Formula  Case  Method  Remark  Quadrupole coupling C_Q of ¹⁷O [MHz]
InGaZnO4 in a low-density amorphous state at 5.53 g/cm³  O atom (bonded to 1 Ga and 2 Zn; 2.73 Å from the defect) at an O vacancy holding two H (charge 0; as two H on metals; the missing O was bonded to 1 Ga and 2 Zn; nearest metals Zn at 1.7 Å, Ga at 2.2 Å, Zn at 2.6 Å, Zn at 3.3 Å and Ga at 3.7 Å)  LAK on r²SCAN geometries  such values missed their lab check; a learned potential made the glass; includes a lasting rearrangement of the glass  4.26